Q: What does HSE06 give for the (11-20) surface of AgCuAl3 (P-3m1) (8.4 Å film) (remark: doubtful: it includes the strain energy of another functional's geometry)?
A: The surface formation energy is 0.81 J/m2.

Q: What does HSE06 give for the (010) facet of ordered Cd0.5Zn0.5S (Pmc2_1, orthorhombic) (13.8 Å slab)?
A: The surface formation energy is 0.41 J/m2.

Q: What does SevenNet-0 (machine-learned potential) give for the (110) surface of MgZrPtAg (F-43m) (4.6 Å film)?
A: The surface formation energy is 1.06 J/m2.

Q: What does r²SCAN+SOC give for the (11-20) surface of La2Sc3 (R-3m) (3.4 Å film) (remark: doubtful: it includes the strain energy of another functional's geometry)?
A: The surface formation energy is 1.07 J/m2.

Q: What does HSE03+SOC give for the (11-20) facet of PtIrTi (P6_3/mmc, hexagonal) (8.7 Å slab) (remark: doubtful: it includes the strain energy of another functional's geometry)?
A: The surface formation energy is 2.08 J/m2.

Task: estimate the HSE06 result for the (10-10) facet of Bi (P6_3/mmc, hexagonal) (9.3 Å slab) (remark: doubtful: it includes the strain energy of another functional's geometry).
Answer: surface formation energy 0.20 J/m2
Measurements on Bi (phase not stated) find a mean surface energy of 0.55 J/m² (523 K).

Task: estimate the PET-OMAD-S (machine-learned potential) result for the (110) surface of Mg2RhAu (Fm-3m) (8.9 Å film).
Answer: surface formation energy 1.14 J/m2

Task: estimate the PET-MAD-S 1.6 (machine-learned potential) result for the (110) surface of Ag4Zn5Al (P4/mmm) (7.9 Å film).
Answer: surface formation energy 1.03 J/m2

Q: What does PET-OMat-S (machine-learned potential) give for the (010) facet of GaSc2Te (Cmcm, orthorhombic) (11.0 Å slab)?
A: The surface formation energy is 0.14 J/m2.

Task: estimate the r²SCAN result for the (100) facet of Sc2Se2Te (Immm, orthorhombic) (3.9 Å slab).
Answer: surface formation energy 0.63 J/m2

Q: What does HSE06 give for the (110) facet of La4As2TeS (Imma, orthorhombic) (9.2 Å slab) (remark: doubtful: it includes the strain energy of another functional's geometry)?
A: The surface formation energy is 0.52 J/m2.

Task: estimate the GGA-PBEsol result for the (10-11) facet of InAu2Mg4 (R-3m, rhombohedral) (11.9 Å slab).
Answer: surface formation energy 0.90 J/m2

Q: What does GGA-PBEsol give for the (110) facet of Au2Pd8Te (C2/m, monoclinic) (3.9 Å slab)?
A: The surface formation energy is 1.69 J/m2.

Task: estimate the optB88-vdW result for the (10-10) facet of ordered K2.5Li0.5Sb (R-3m, rhombohedral) (5.1 Å slab).
Answer: surface formation energy 0.41 J/m2

Task: estimate the GGA-PBEsol result for the (0001) facet of Fe4Mn (R-3m, rhombohedral) (4.0 Å slab).
Answer: surface formation energy 3.17 J/m2

Task: estimate the HISS result for the (100) surface of Fr2MgF4 (I4/mmm) (6.3 Å film) (remark: doubtful: it includes the strain energy of another functional's geometry).
Answer: surface formation energy 0.34 J/m2

Task: estimate the LDA result for the (11-20) facet of AlCr2C (R-3m, rhombohedral) (5.6 Å slab) (remark: doubtful: it includes the strain energy of another functional's geometry).
Answer: surface formation energy 3.31 J/m2

Q: What does PET-OMat-S (machine-learned potential) give for the (110) facet of RuTlCs2F6 (Fm-3m, cubic) (9.8 Å slab)?
A: The surface formation energy is 0.22 J/m2.

Task: estimate the GGA-PBEsol result for the (010) surface of CaBiO2Cl (P21/m) (8.2 Å film).
Answer: surface formation energy 0.56 J/m2

Task: estimate the GAM result for the (100) facet of CuKO2 (Cmcm, orthorhombic) (8.9 Å slab) (remark: doubtful: it includes the strain energy of another functional's geometry).
Answer: surface formation energy 0.27 J/m2

Task: estimate the GGA-PBEsol result for the (100) facet of K3F2Br (Immm, orthorhombic) (12.8 Å slab).
Answer: surface formation energy 0.28 J/m2

Q: What does sX-LDA give for the (100) facet of Na2CN2 (C2/m, monoclinic) (7.1 Å slab) (remark: doubtful: it includes the strain energy of another functional's geometry)?
A: The surface formation energy is 0.73 J/m2.

Q: What does r²SCAN give for the (0001) surface of CoTiO3 (R-3) (13.8 Å film) (remark: doubtful: it includes the strain energy of another functional's geometry)?
A: The surface formation energy is 1.24 J/m2.

Task: estimate the r²SCAN+SOC result for the (100) facet of InPt2Ca2 (C2/c, monoclinic) (9.7 Å slab) (remark: doubtful: it includes the strain energy of another functional's geometry).
Answer: surface formation energy 1.11 J/m2